First-principles data

Q: What does r²SCAN+rVV10 give for a shorted capacitor of polar (Pca21) ZrO2 (001) between O-ended RuO2(100) electrodes (8 cation planes thick, rutile RuO2 strained to fit the film, abrupt single-domain model, polarization counted from cubic fluorite, polarized from bottom to top, with one O moved from the film's outermost layer into the electrode at the bottom interface, one per 80 Å², neutral cell, planes counted from the interface that the polarization points away from) (remark: not checked against measurements; an electrode reconstructed; the film's middle turned into the tetragonal phase)?
A: The local cation–anion polar displacement normal to the interface at cation plane 2 is 0.13 angstrom, the local cation–anion polar displacement normal to the interface at cation plane 3 is 0.20 angstrom, the local cation–anion polar displacement normal to the interface at cation plane 4 is 0.20 angstrom, the local cation–anion polar displacement normal to the interface at cation plane 5 is 0.20 angstrom, the local cation–anion polar displacement normal to the interface at cation plane 6 is 0.20 angstrom and the local cation–anion polar displacement normal to the interface at cation plane 7 is 0.19 angstrom.

Task: estimate the DFT-PBEsol result for the Σ59 (553)[1-10] symmetric tilt grain boundary in fcc Cu (pulled along its normal at 0 K with the lateral lattice held, 50-site bicrystal 2.5 Å across at its narrowest with boundaries 12 Å apart) (remark: not checked against measurements).
Answer: ITS change from bulk (same loading direction, primitive cell) -22.7 %

Task: estimate the DFT-r2SCAN result for Pca2₁ Hf0.5Zr0.5O2:N (3.12% anion-site substitution, 1.56% of O sites vacant for charge compensation) ((111) film at 0% biaxial strain, one quasi-random Hf16Zr16O61N2 cell, uniform polarization reversal through the tetragonal structure) (remark: the same calculation in r2SCAN+rVV10 missed its lab check; real films switch at far lower fields).
Answer: forward intrinsic coercive field (maximum-slope estimate from the switching path) 12.7 MV/cm and ideal coercive field from the steepest point of the switching energy profile, backward 9.9 MV/cm

Q: What does HSE06-D3(BJ) on r²SCAN+rVV10 geometries give for an isolated CO2 molecule on free-standing 1L h-BN with an 16-atom pyrene-type pore whose 10 rim atoms are each bonded to one H (the relaxed defect's two sides differ, and one is called the upper) (remark: r2SCAN+rVV10 missed its lab check on the few such cases measured; partly strain, at r2SCAN+rVV10's lattice constant)?
A: The E_b for crossing the sheet from the upper-side physisorption well is 0.083 eV.